DFT results

Compound & Symmetry & Functional & Energy of formation [eV per atom] \\
\hline
GaBr3Cl6 & R-3 & r2SCAN+rVV10 & -0.57 \\
LiSnP & P3m1 & r2SCAN & -0.36 \\